Ni3Fe5 (Cmmm), (110)-oriented surface, top layer 2 Fe, then Ni; r2SCAN meta-GGA; work function 3.9 eV
Zr4AlC3 (P63/mmc), (0001) surface, ending in Zr over C; r2SCAN meta-GGA; work function 4.6 eV
Nb12O29 (C2/m), (100) surface, ending in half a plane of O over Nb, O, half a plane of O, Nb, O, O, half a plane of O and Nb; r2SCAN meta-GGA; work function 3.3 eV
tetragonal Fe3B (I-4), (110)-oriented surface, top layer Fe, then Fe and FeB; r2SCAN meta-GGA; work function 4.2 eV
Ni7Fe (Fm-3m), (110)-oriented surface, top layer 4 Ni, then FeNi3; r2SCAN meta-GGA; work function 4.3 eV
Zr3CoNiIrAl3 (P-6), (10-10) surface, ending in ZrNiAl over Al and Co; r2SCAN meta-GGA; work function 4.3 eV
LaNiIn4 (Cmcm), (010) surface, ending in 2 In over In; r2SCAN meta-GGA; work function 4.0 eV
Heusler GaTaCo2, (111)-oriented surface, top layer Ga, then Co; r2SCAN meta-GGA; work function 4.6 eV
L21 MnPd2Ge, (111)-oriented surface, top layer Mn, then Pd; r2SCAN meta-GGA; work function 3.7 eV
PtRhSr (Imma), (011)-oriented surface, top layer Sr, then Rh2Pt; r2SCAN meta-GGA; work function 1.7 eV
BiInPd2Ti2 (I-42d), (211)-oriented surface, top layer Pd, then TiBi and Pd; r2SCAN meta-GGA; work function 4.1 eV
CaCu5-type Fe5Th, (0001)-oriented surface, top layer 3 Fe, then ThFe2; r2SCAN meta-GGA; work function 4.2 eV
PtTi4S8 (C2/m), (31-2) surface, ending in Pt over 2 S; r2SCAN meta-GGA; work function 5.2 eV
Ni4GdP2 (P4_2/mnm), (100)-oriented surface, top layer Gd, then Ni; r2SCAN meta-GGA; work function 3.1 eV
Pd5Ca (P6/mmm), (10-11)-oriented surface, top layer CaPd2, then Pd; r2SCAN meta-GGA; work function 4.1 eV
InIrFeTi (F-43m), (111)-oriented surface, top layer Ti, then Ir; r2SCAN meta-GGA; work function 3.5 eV
Zn12Dy (I4/mmm), (110)-oriented surface, top layer half a plane of Zn, then 2 Zn and 2 Zn; r2SCAN meta-GGA; work function 4.4 eV
InTe5 (Cm), (001)-oriented surface, top layer Te, then Te, Te and Te; r2SCAN+rVV10; work function 5.2 eV
Fe5Si2B (I4/mcm), (100)-oriented surface, top layer Fe, then Si; r2SCAN meta-GGA; work function 4.6 eV
Al3Sc (P6_3/mmc), (10-11)-oriented surface, top layer Al, then Sc; r2SCAN meta-GGA; work function 4.1 eV
Al8Mn4Sc (I4/mmm), (100)-oriented surface, top layer Al, then Al and 4 Mn; r2SCAN meta-GGA; work function 4.5 eV
InAg2Mg (Fm-3m), (111)-oriented surface, top layer half a plane of In, then Ag; r2SCAN meta-GGA; work function 4.4 eV
V7Ge (Pm-3), (110)-oriented surface, top layer 2 V, then VGe; r2SCAN meta-GGA; work function 4.0 eV
PtNi (I4_1/amd), (001)-oriented surface, top layer PtNi, then PtNi; r2SCAN meta-GGA; work function 5.3 eV
Ir3Mo2B5 (Imm2), (011)-oriented surface, top layer Mo, then B, Ir, B, Mo and Ir; r2SCAN meta-GGA; work function 4.7 eV
Ba3Zn2P4 (C2/m), (20-1) surface, ending in half a plane of Ba over P; r2SCAN+rVV10; work function 1.8 eV
CdNd2Ge2 (P4/mbm), (110)-oriented surface, top layer Ge, then Nd2Ge2; r2SCAN meta-GGA; work function 4.2 eV
CuPSe (Pnma), (011)-oriented surface, top layer CuP, then Se; r2SCAN meta-GGA; work function 5.3 eV
MnCoGe (Pnma), (101) surface, ending in Ge over Mn; r2SCAN meta-GGA; work function 4.4 eV
Ir2Ti2La (I4/mmm), (001)-oriented surface, top layer Ir, then 2 Ti; r2SCAN meta-GGA; work function 3.9 eV
ZnPt3Sc4 (R-3m), (10-11)-oriented surface, top layer half a plane of Zn, then Sc; r2SCAN meta-GGA; work function 3.5 eV
YbCuSi (P63/mmc), (10-10) surface, ending in half a plane of CuSi over half a plane of CuSi and 2 Yb; r2SCAN meta-GGA; work function 4.0 eV